According to r²SCAN+rVV10, a shorted capacitor of wurtzite AlN (0001) between WSi2(110) electrodes (8 cation planes thick, tetragonal WSi2 strained to fit the film, abrupt single-domain model, polarized from bottom to top, with one N vacancy in the outermost layer at the bottom interface, one per 75 Å², neutral cell, planes counted from the interface that the polarization points away from) (remark: not checked against measurements; an electrode reconstructed) has an out-of-plane polar off-centering of cations relative to anions in cation plane 7 of 0.60 Å and an out-of-plane polar off-centering of cations relative to anions in cation plane 8 of 0.63 Å.